DFT results

formula & space group & functional & mean nearest-neighbour (NN) distance of cesium for a coordination number of 11 [angstrom] \\
\hline
Cs2HfCl2I4 & C2/m & r2SCAN meta-GGA & 4.014 \\